With DFT-PBEsol, we obtain for a B_C center (site 3 of 5) in Si6C5Ge (space group Pm, No. 6) (1 in every 10 substituted) a DOS near EF (about ±0.4 eV) of 0.058 states/eV per atom.

With DFT-r2SCAN, we obtain for an Y_Ba center (14-fold site) in Ba4SrInAl5 (space group P-6m2, No. 187) (1 in every 12 substituted) a DOS near EF (about ±0.4 eV) of 0.599 states/eV per atom.

Calculations on a neutral Mn_Pd center in SrPdMnGe2 (space group I-4m2, No. 119) (25-atom simulation cell) with DFT-r2SCAN yield a DOS near EF (about ±0.4 eV) of 0.408 states/eV per atom and a largest on-site spin moment of 3.943 μ_B.

With DFT-r2SCAN, we obtain for HfRuNiSi2 (space group I-4m2) a DOS near EF (about ±0.4 eV) of 0.428 states/eV per atom.

With DFT-r2SCAN, we obtain for a N_C center (site 1 of 3) in Ge2Si3C3 (space group Pm, No. 6) (1 in every 12 substituted) a DOS near EF (about ±0.4 eV) of 0.162 states/eV per atom.

With r2SCAN-L, we obtain for a Mo_Pt center in PtTe (space group R-3m, No. 166) (1 in every 14 substituted) a DOS near EF (about ±0.4 eV) of 0.483 states/eV per atom.

Calculations on CrW5Pt2 (space group P-4m2, No. 115) with DFT-PBEsol yield a DOS near EF (about ±0.4 eV) of 0.955 states/eV per atom, a spin polarization near EF of -5.49 %, a largest on-site spin moment of 0.784 μ_B and a Cr3Pt–W3Pt mixing energy (Pm-3n endmembers as reference) of 14.86 meV per atom.

With vdW-DF3-opt2, we obtain for an Al_Si center (3-fold site) in Hf3Ni2Si4 (space group C2/m, No. 12) (1 in every 12 substituted) a DOS near EF (about ±0.4 eV) of 0.395 states/eV per atom.

With DFT-PBEsol, we obtain for a neutral Au_Pd center in ZrRhPdAu (space group Pmmm, No. 47) (32-atom simulation cell) (remark: doubtful: the average over energy may be far from the value at the Fermi level itself, and can even change the other way) a DOS near EF (about ±0.4 eV) of 0.601 states/eV per atom.

With BEEF-vdW, we obtain for a Ca_Y center in Y2Mo2O7 pyrochlore (1 in every 8 substituted) a DOS near EF (about ±0.4 eV) of 0.291 states/eV per atom, a spin polarization near EF of 97.07 %, a total magnetization of the cell of 15 μ_B and a largest on-site spin moment of 1.693 μ_B.

Calculations on a N_C center (site 1 of 3) in Ta4Nb2C3 (space group P3m1, No. 156) (1 in every 12 substituted) with r2SCAN+SOC yield a DOS near EF (about ±0.4 eV) of 0.288 states/eV per atom.

Calculations on a neutral Ti_Ga center in Ti3Ga (space group Pm-3n, No. 223) (32-atom simulation cell) with TASK yield a DOS near EF (about ±0.4 eV) of 1.073 states/eV per atom.

Calculations on Cd substituting for Pd in PdTe2 (space group P-3m1) (16.7% Cd) with LDA (VWN) yield a DOS near EF (about ±0.4 eV) of 0.503 states/eV per atom.

With DFT-HSE06, we obtain for Ti8CoIr7Rh8 (space group P2, No. 3) a DOS near EF (about ±0.4 eV) of 0.443 states/eV per atom.

Calculations on a N_S center (site 5 of 5) in ordered ZrS1.25Se0.25Te0.5 (space group Pm, No. 6) (1 in every 15 substituted) with r2SCAN-L yield a DOS near EF (about ±0.4 eV) of 0.149 states/eV per atom.

Calculations on a neutral In vacancy (12-fold site) in CaPdIn5 (space group P4/mmm) (28-atom cell) with r2SCAN+SOC yield a DOS near EF (about ±0.4 eV) of 0.363 states/eV per atom.